Computed values

crystal & method & newly formed W–P bond distance in product 1 [angstrom] & Mayer bond order (MBO) of the newly formed W–P bond in the first product & W Hirshfeld charge (first product) [e] & H-Br distance (new bond, second product) [angstrom] & second-product Mayer bond order for the newly created H–Br bond \\
\hline
protonolysis reaction WBr5(g) + PH3(g) → W(PH2)Br4(g) + HBr(g) & ωB97X-D3(BJ) & 2.32 & 1.38 & 0.32 & 1.42 & 0.99 \\